First-principles data

| Crystal | System | Theory | Remark | Harmonic wavenumber [cm-1] |
|---|---|---|---|---|
| α-cristobalite SiO2(101) with 4.9 single silanols per nm² | loss peak (mostly the O-H stretch of weakly hydrogen-bonded OH bonded to Si; the higher in wavenumber of 2 such) in the infrared difference spectrum (after less before, reacting groups only, field normal to the surface, 20 cm-1 line width) of the step O-H* + Hf(MeCp)2Me(OMe) → O-Hf(MeCp)2Me* + MeOH, 1.6 nm² cell | r2SCAN+rVV10 | such values missed their lab check in r2SCAN+rVV10; the product may have lower forms | 3772 |